Computed values

r2SCAN+rVV10 run on BaHgBr6 in P2/m finished: mean electron effective mass = 0.65 m_e
r2SCAN+U shifted to the HSE06 gap run on BiMn3O8 in P4332 finished: refractive index at long wavelengths = 2.52, electronic permittivity = 6.33, refractive index at 589 nm = 2.84, onset of direct absorption at 1 per μm = 2.20 eV, calculated onset above band gap = 0.61 eV, onset of direct absorption at 10 per μm = 2.60 eV